DFT results

With LC-ωPBE-D3(BJ)/SMD//B3LYP-D4, we obtain for Si–Si bond cleavage in the silicon cluster model SiF3-SiF3 by HF in water (3 added explicit waters, c(etchant) = 1 mol/L, along the associative path) (remark: this method missed its lab check; no saddle was found, so a constrained structure stands in for it) a Gibbs energy of the second transition state relative to the separated reactants (Si-Si breaks, 25 °C) of 55.6 kJ/mol. With r²SCAN+rVV10, we obtain for wurtzite GaN with Zn on 25% of the cation sites and Ge on 25% of the cation sites (stress-free, one quasi-random Ga24Zn12Ge12N48 cell) a mean Born effective charge of Ga (perpendicular to c) of 2.69 e, a mean Born effective charge of Ga (along c) of 2.81 e, a mean Born effective charge of Zn (perpendicular to c) of 1.92 e, a mean Born effective charge of Zn (along c) of 2.06 e, a mean Born effective charge of Ge (perpendicular to c) of 3.13 e and a mean Born effective charge of Ge (along c) of 3.27 e. With r2SCAN, we obtain for the C-N pair (interstitial C and interstitial N) in Rh [Fm-3m] (108-site supercell) (remark: not checked against measurements) a binding energy (of the most stable configuration found, positive if they attract) of -0.026 eV. With ωB97X-D3(BJ), we obtain for the transition state at which SiH2Cl2 silylates Ta(N(CH3)2)5 in the gas phase, yielding Ta(N(CH3)2)4(SiHCl2) + HN(CH3)2 (step 2 of the 2-step path with 2S+1 = 1) a magnitude of the imaginary frequency of 88 cm-1, a Ta-Cl distance (additional bond between the two reactants) of 2.84 Å, a Ta-Cl Mayer bond order (additional bond between the two reactants) of 0.41 and a total Hirshfeld charge on the first reactant's atoms of 0.30 e.